When rhombohedral GaAlNP (space group R3m) is calculated with PBEsol+D3(BJ), the theoretical energy band gap is 0.00 eV.